When an O atom (neighbours Zn at 1.87 Å (which has 4 O), Zn at 1.99 Å (4 O), Zn at 2.06 Å (5 O), In at 2.24 Å (5 O)) in amorphous InGaZnO4 of low density (4.75 g/cm³) (defect-free, quenched sample 3) is calculated with HSE06 ΔSCF on r2SCAN geometries (remark: not checked against measurements; a learned potential made the glass), the ΔE_B(O 1s) with respect to the pristine-film O average is -0.34 eV.